First-principles data

film of Bi₃Se₄(0001) on BaF₂(111)
functional: r2SCAN+rVV10
d_min (film–substrate): 3.32 Å
interface dipole (ID): 0.483 eV

MgS/MgS0.25Se0.75 on GaAs(001)
functional: HSE06 + spin-orbit coupling
conduction band offset Ec(second layer) − Ec(first layer): -0.125 eV
calculated band gap of the first layer: 4.53 eV
calculated band gap of the second layer: 3.57 eV

film of MoSi₂(001) on BaS(100)
functional: r2SCAN+rVV10
d_min (film–substrate): 2.63 Å
interface dipole (ID): 1.99 eV

film of ScNi₂(111) on CdBr₂(0001) [4H polytype], coincidence cell 2
functional: r2SCAN+rVV10
d_min (film–substrate): 2.75 Å
interface dipole (ID): -1.40 eV

film of Mo₂C(010) on BAs(110)
functional: r2SCAN+rVV10
remark: this method failed a lab check: work of separation
W_sep: 3.53 J m-2

NdGaO₃(100)/cubic LaAlO₃(110) heterostructure
functional: r2SCAN+rVV10 with HSE06 band edges
remark: 4f levels left out
valence band offset Ev(film) − Ev(substrate): -0.369 eV
conduction band offset Ec(film) − Ec(substrate): 0.437 eV

ZrSi2N4 in P-3m1
functional: r2SCAN meta-GGA
calculated Eg: 1.33 eV

Ge–Sn₀.₀₆₂₅Si₀.₉₃₇₅ heterointerface grown on Si(110)
functional: HSE06 + spin-orbit coupling
conduction band offset Ec(second layer) − Ec(first layer): -0.211 eV
valence band offset Ev(first layer) − Ev(second layer): 0.816 eV
calculated band gap of the first layer: 0.173 eV
calculated band gap of the second layer: 0.778 eV